DFT results

Task: estimate the DFT-r2SCAN result for a neutral antimony-on-phosphorus antisite (Sb_P) (site 2 of 3) in Ga7P3As2Sb2 in Cm (cell size N_atoms = 42).
Answer: calculated gap between filled and empty levels 0.000 eV

Task: estimate the BLYP+SOC result for an iodine-for-selenium substitution (I_Se) (next to 6 Pb) in MgPb2Se3 in P-3m1 (1-in-12 replacement).
Answer: calculated gap between filled and empty levels 0.000 eV

Q: What does DFT-HSE06 give for a scandium-for-palladium substitution (Sc_Pd) in pyrite-type PdN2 (1-in-8 replacement)?
A: The calculated gap between filled and empty levels is 0.000 eV.

Q: What does DFT-HSE06 give for the neutral nitrogen vacancy (V_N) (site 6 of 6) in GaAl5N6 in P3m1 (cell size N_atoms = 48)?
A: The calculated gap between filled and empty levels is 0.000 eV.

Task: estimate the DD-r2SCANH result for Co substituting for Ga in Rb3GaF6 in P-1 (1 in 4).
Answer: calculated gap between filled and empty levels 9.593 eV, net spin moment of the cell 4 μB and largest spin moment on one atom 3.502 μB

Task: estimate the WC result for ordered GaP0.8Sb0.2 in R3m.
Answer: calculated gap between filled and empty levels 0.000 eV

Q: What does DFT-HSE06 give for BaV3O8 in P21/m?
A: The calculated gap between filled and empty levels is 2.797 eV and the largest spin moment on one atom is 0.763 μB.

Q: What does DFT-r2SCAN give for the neutral gallium vacancy (V_Ga) (site 1 of 2) in Zn3Ga2Ge3N8 in P-4 (cell size N_atoms = 32)?
A: The calculated gap between filled and empty levels is 0.000 eV.